First-principles data

Task: estimate the r²SCAN with HSE06 band edges result for interstitial Pt in Ga3AlP4 (P-43m) (an ordered alloy, in the growth that favours it most, with chemical potentials relative to the elements of -1.29 eV for Pt) (remark: a lower state may be missing; the defect may not keep this charge in a larger cell; an unsure finite-size correction; not checked against measurements).
Answer: energy of formation for net charge +3 with the electron chemical potential at the VBM 3.38 eV

Task: estimate the r²SCAN with HSE06 band edges result for a platinum dopant on an aluminum site in ordered Ga0.25Al0.75P (P-43m, No. 215) (ordered alloy, at the chemical-potential limit that minimizes the defect formation energy, μ_Pt = -1.29 eV and μ_Al = -0.95 eV referenced to the elements) (remark: the defect may not keep this charge in a larger cell; an unsure finite-size correction; not checked against measurements).
Answer: energy of formation for net charge +3 with the electron chemical potential at the VBM 2.38 eV

Task: estimate the r²SCAN with HSE06 band edges result for interstitial Ni in Zn4SeS3 (P-43m) (an ordered alloy, in the growth that favours it most, with chemical potentials relative to the elements of 0 eV for Ni) (remark: a lower state may be missing; not checked against measurements).
Answer: energy of formation for net charge +2 with the electron chemical potential at the VBM -0.03 eV, energy of formation for net charge +1 with the electron chemical potential at the VBM 0.50 eV, energy of formation for net charge 0 with the electron chemical potential at the VBM 2.03 eV, energy of formation for net charge -1 with the electron chemical potential at the VBM 5.54 eV, energy of formation for net charge -2 with the electron chemical potential at the VBM 8.93 eV and formation energy with the Fermi level at midgap 2.01 eV

Q: What does r²SCAN with HSE06 band edges give for a cerium dopant on a tin site in inverse spinel Zn2SnO4 (P4122, No. 91) (under the most favourable growth conditions for the dopant, Δμ_Ce = -5.6 eV and Δμ_Sn = -0.04 eV relative to the elemental phases) (remark: not checked against measurements)?
A: The energy of formation for net charge 0 with the electron chemical potential at the VBM is 1.71 eV and the formation energy with the Fermi level at midgap is 1.71 eV.

Q: What does r²SCAN+rVV10 with HSE06 band edges give for a fluorine dopant on an antimony site in ordered AlSb0.75As0.25 (P-43m, No. 215) (ordered alloy, at the chemical-potential limit that minimizes the defect formation energy, μ_F = -5.22 eV and μ_Sb = -0.48 eV referenced to the elements) (remark: not checked against measurements)?
A: The energy of formation for net charge +2 with the electron chemical potential at the VBM is 2.06 eV, the energy of formation for net charge +1 with the electron chemical potential at the VBM is 2.50 eV, the energy of formation for net charge 0 with the electron chemical potential at the VBM is 2.65 eV, the energy of formation for net charge -1 with the electron chemical potential at the VBM is 4.10 eV, the energy of formation for net charge -2 with the electron chemical potential at the VBM is 5.42 eV and the formation energy with the Fermi level at midgap is 2.65 eV.

Task: estimate the r²SCAN+rVV10 with HSE06 band edges result for a nitrogen dopant on a tellurium site in rhombohedral GeTe (under the most favourable growth conditions for the dopant, Δμ_N = -1.03 eV and Δμ_Te = -0.08 eV relative to the elemental phases) (remark: not checked against measurements).
Answer: energy of formation for net charge -2 with the electron chemical potential at the VBM 3.19 eV and energy of formation for net charge -3 with the electron chemical potential at the VBM 3.31 eV

Task: estimate the r²SCAN+rVV10 with HSE06 band edges + a polaron self-interaction correction result for an antimony dopant on a tellurium site in CdTe (under the most favourable growth conditions for the dopant, Δμ_Sb = 0 eV and Δμ_Te = -0.87 eV relative to the elemental phases) (remark: not checked against measurements).
Answer: energy of formation for net charge 0 with the electron chemical potential at the VBM 0.95 eV

Task: estimate the r²SCAN with HSE06 band edges result for a cadmium dopant on an aluminum site in ordered In0.5Al0.5P (P-4m2, No. 115) (under the most favourable growth conditions for the dopant, Δμ_Cd = -0.07 eV and Δμ_Al = -1.23 eV relative to the elemental phases) (remark: not checked against measurements).
Answer: energy of formation for net charge 0 with the electron chemical potential at the VBM 1.17 eV, energy of formation for net charge -1 with the electron chemical potential at the VBM 1.27 eV and formation energy with the Fermi level at midgap 0.14 eV

Task: estimate the r²SCAN with HSE06 band edges result for a silicon dopant on an indium site in ordered In0.25Al0.75As (P-43m, No. 215) (ordered alloy, at the chemical-potential limit that minimizes the defect formation energy, μ_Si = -0.16 eV and μ_In = -0.69 eV referenced to the elements) (remark: not checked against measurements).
Answer: energy of formation for net charge +1 with the electron chemical potential at the VBM -0.74 eV, energy of formation for net charge -1 with the electron chemical potential at the VBM 3.37 eV and formation energy with the Fermi level at midgap 0.34 eV

Q: What does r²SCAN with HSE06 band edges + a polaron self-interaction correction give for an erbium dopant on a boron site in BN (F-43m, No. 216) (growth conditions Δμ_Er = 0 eV and Δμ_B = 0 eV, measured from the elemental solids or gases) (remark: not converged with the cell's size; the guest's 4f shell is frozen; not checked against measurements)?
A: The energy of formation for net charge +1 with the electron chemical potential at the VBM is 8.78 eV.

Q: What does r²SCAN with HSE06 band edges give for I on S's site in zinc-blende ZnS (F-43m) (in the growth that favours it most, with chemical potentials relative to the elements of -1.06 eV for I and -1.97 eV for S) (remark: not converged with the cell's size; not checked against measurements)?
A: The energy of formation for net charge +1 with the electron chemical potential at the VBM is -1.12 eV, the energy of formation for net charge -1 with the electron chemical potential at the VBM is 5.99 eV and the formation energy with the Fermi level at midgap is 0.57 eV.

Task: estimate the r²SCAN with HSE06 band edges + a polaron self-interaction correction result for an indium dopant on a carbon site in Si2CN4 (Aea2, No. 41) (growth conditions Δμ_In = -0.23 eV and Δμ_C = 0 eV, measured from the elemental solids or gases) (remark: the host itself is unstable; the chemical potentials are unsure; not converged with the cell's size; not checked against measurements).
Answer: energy of formation for net charge 0 with the electron chemical potential at the VBM 5.11 eV